DFT results

1. a-InGaZnO₄ cooled at a rate of 270 × 10¹² K/s, Zn atom (bonded to 4 O; 3.89 Å from the defect) at an O vacancy holding one H (charge +1; as H on metal; the missing O was bonded to 2 In, 1 Ga and 1 Zn; nearest metals Ga at 1.8 Å, In at 2.2 Å, In at 2.3 Å, Zn at 2.4 Å and In at 3.6 Å): r2SCAN (remark: not checked against measurements; a learned potential made the glass; without the cell's charged background, about 0.2 eV higher per unit of positive charge; with the core hole its sign may differ) initial-state zinc 1s core-electron binding energy minus its mean value in the film without defects 0.07 eV, Zn 1s binding energy shift in the initial-state approximation, relative to the same atom without the defect 0.30 eV